Calculated properties

Ag2Ga2Zn in P-3m1 was studied in r²SCAN+D3(BJ)-ATM+SOC, where its volume equals 17.6 Å³/atom.

Within r2SCAN, Al2S2Te in I4_1md is found to have a density of 3.167 g/cm³, a mean distance to the nearest neighbour of 2.338 Å, a lattice constant a of 7.112 Å, a lattice constant c of 10.19 Å and a mean distance from the Al site to its 4 nearest neighbours of 2.368 Å.